Computed values

PBE+D3(BJ) predicts that a sheet of BiGaTa2Se8 (P2) (2 layers) has a CBM depth below vacuum of 4.82 eV. LDA gives SnGe4Te5 (R3m) a bulk elastic modulus of 44 GPa. PBEsol predicts that the In2Bi (11-20) surface (P-6m2) (8.1 Å film) has a work function of 3.76 eV. PBEsol gives a neutral Cu-on-Pt antisite defect (Cu(Pt)) in L11 PtCu (R-3m) (32-atom cell, Cu-rich) a defect formation enthalpy ΔHf of -0.03 eV.